{"formula": "P63/mmc Co (10-10) on P-6m2 WC (10-10), lattice match 3", "xc": "r2SCAN+rVV10", "interfacial work of separation [J m-2]": 4.85, "d_min (film–substrate) [Å]": 1.92, "ΔΦ (Co relative to WC) [eV]": -0.636}